First-principles data

subsurface N migration toward the (110) surface of W, N_sub → N_ads between lowest-energy sites, starting depth ≤ 2.15 Å, weakest-bound of 6 adatoms per cell (10.5 nm⁻²), the rest coadsorbed | BEEF-vdW on rescaled rev-vdW-DF2 geometries (remark: not checked against measurements; the saddle leads to a state with another adatom moved) | overall energy barrier without zero-point correction 1.17 eV
RuCl2(CO)3* → RuCl2(CO)2* + CO* on CH3/Ru(0001) (CH3 precoverage = 3.9 nm⁻²), simulation cell of 1.02 nm² in the surface plane | rev-vdW-DF2 | Ru–C distance in the transition state, breaking bond 3.15 Å | imaginary frequency of the transition state (magnitude, rigid slab) 117 1/cm | net Bader charge of the adsorbate at the transition state -1.43 e | ΔE_ZPE‡ for the forward reaction -0.01 eV
the reaction SiH3Cl* → SiH3* + Cl* on Si-terminated MnP-type RhSi(011) (axes b < a < c) precovered with 12.6 Si per nm², 1.58 nm² cell | harmonic transition-state theory on RPBE//rev-vdW-DF2 (remark: the search may have missed a lower arrangement of the layer; the reactant is unbound in this method, so this means little) | log10 of the forward rate coefficient in s⁻¹ at 200 °C 4.1 | log10 of the forward rate coefficient in s⁻¹ at 300 °C 5.4 | log10 of the forward rate coefficient in s⁻¹ at 400 °C 6.3
AlN(10-10) surface with each top-layer Al capped by one NH2 and each top-layer N by one H, band of the symmetric N-H stretch of weakly hydrogen-bonded NH2 bonded to Al (4 modes per cell) at the reacting site before the step N-H* + Hf(NMe2)4 → N-Hf(NMe2)3* + HNMe2, lateral cell size 0.9 nm² | r²SCAN+rVV10 (remark: not checked against measurements) | infrared band strength per cell for out-of-plane polarisation 1.0 km/mol
a-In-Zn-O (cation ratio In:Zn = 1:5), O atom (bonded to 4 Zn at 1.93 to 2.05 Å), non-defective cell, melt-quench realization 6 | HSE06 on r²SCAN geometries (remark: such values missed their lab check; a learned potential made the glass) | NQCC C_Q for ¹⁷O 2.54 MHz
4H-SiC in P63mc, interstitial Zn, 4H polytype, neutral, 1e20 defects/cm³, averaged over directions | r²SCAN + T-matrix and Boltzmann transport (remark: this method missed its lab check) | κ_L at 200 K 238 W/m·K | κ_L at 400 K 118 W/m·K | κ_L at 600 K 84.4 W/m·K
Cl on O's site in amorphous Ga-Zn oxide (Ga:Zn = 1:1), mean over sites, Fermi level at the conduction band minimum, against ½Cl2 and ½O2 | HSE06 (relaxed in HSE06) (remark: a learned potential made the glass; not checked against measurements) | E_form, charge state +1 2.39 eV
reaction Ti(CH3)* → Ti* + CH3* on Si/Ti-terminated C54-TiSi2(131) (axes a < b < c) | harmonic transition-state theory on rev-vdW-DF2 (remark: this method missed its lab check on barriers) | log10 of the forward rate coefficient in s⁻¹ at 200 °C 3.9 | log10 of the forward rate coefficient in s⁻¹ at 300 °C 5.4 | log10 of the forward rate coefficient in s⁻¹ at 400 °C 6.4 | log₁₀(k_−1/s⁻¹), reverse step, per site with θ = 1 for each reacting adsorbate, T = 300 °C 9.9
HF-induced splitting of the Si–N bond in a water-solvated silicon nitride cluster (SiF3-NHSiH3), no additional explicit waters, 1 M etchant, associative pathway | PBE0-D3(BJ)/SMD//B3LYP-D4 (remark: this method missed its lab check; ωB97M-V's Si-N barriers are far below those from measured etch rates) | effective activation Gibbs energy at 25 °C (maximum rise above the lowest preceding minimum, reactants included) 79.2 kJ/mol | log₁₀(k_TST/s⁻¹) per bond (25 °C, [etchant] = 1 M) -1.1
InGaZnO4 (R3m) with Si on 4% of the Zn sites (4.9×10²⁰ cm⁻³), crystal with Ga and Zn in separate layers, periodic array of neutral dopants, at the undoped r2SCAN lattice, site symmetry m, no spin-orbit coupling | LAK on r²SCAN geometries (remark: the same calculation in HSE06 missed its lab check) | theoretical band gap change of the undoped host at the same electron concentration in a jellium background 0.012 eV | increase in the absorption threshold energy on adding the same number of electrons to the undoped host in jellium 1.133 eV | m*_opt (undoped host + jellium, same electron concentration) 0.415 m_0 | unscreened ħω_p (undoped host, same electron count, jellium background) 1.81 eV
AuCu (110) in P4/mmm, L10 structure, 17.1 Å slab, with a stepped cut in a cell of 2.84 × 7.18 Å, for the Au atom 0.89 Å below the outermost atom | r2SCAN meta-GGA | Bader effective charge Q -0.30 e | minimum Au-Cu distance 2.595 Å
missing O atom with F added, near the boundary of amorphous ZrO2 on amorphous SiO2, distance from interface 1 into the amorphous ZrO2: 1.2 Å | HISS (remark: one site in one model; shallow levels aren't counted; includes a wider rearrangement of the stack; its depth differs with its charge) | stable charge state q for any E_F in the a-ZrO2 gap 1 e
Ge(111) with a monolayer of H (one on each outermost Ge atom), etch step (*Ge)GeHCl2 → *GeH + GeCl2(g) (GeCl2 leaving), periodic slab with a lateral area of 1.25 nm² | HSE06-D3(BJ)//r²SCAN+rVV10 (remark: its k-points omit Γ, so the gap may be too wide) | theoretical band gap of the thin slab before the reaction step, including surface states 1.82 eV | position of the slab's highest filled level prior to reaction, with the vacuum level set to zero -5.32 eV | lowest unoccupied level of the slab relative to the vacuum level before reaction -3.50 eV | theoretical HOMO–LUMO gap of the thin slab at the transition state, including surface states 1.53 eV | theoretical thin-slab E_gap incl. surface states after reaction and desorption of any volatile product 1.82 eV | vacuum-referenced energy of the slab's highest occupied state after reaction and desorption of any volatile product -4.87 eV
bare Ta(110), ordered monolayer of the amine C8H19N (R-NH2 → RNH2*, R = octyl), 4.35 molecules per nm², 1 per cell | BEEF-vdW on rev-vdW-DF2 geometries (remark: this kind of calculation missed its lab check; such changes were mostly too negative) | coating-induced work function change -2.79 eV
boron nitride in F-43m, Be-for-B substitution next to a C-for-B substitution, charge 0, Cs symmetry, atom: the defect's Be, with 4 N as neighbours | r2SCAN meta-GGA | ω_E (stiffest axis, all other atoms clamped) 860 1/cm | Einstein wavenumber along the intermediate principal axis (all other atoms fixed) 850 1/cm | Einstein-oscillator wavenumber ν̃_E for one atom vibrating along its axis of smallest force constant in an otherwise rigid lattice 801 1/cm
bare Au(111), ordered monolayer of the carboxylic acid C3H6O2 (R-COOH → RCOO* + ½ H2, R = ethyl) | BEEF-vdW on rev-vdW-DF2 geometries (remark: this kind of calculation missed its lab check; without the herringbone reconstruction) | coverage Γ of lowest E per molecule (tested at 3.92, 4.58 and 5.49) 4.58 molecules/nm²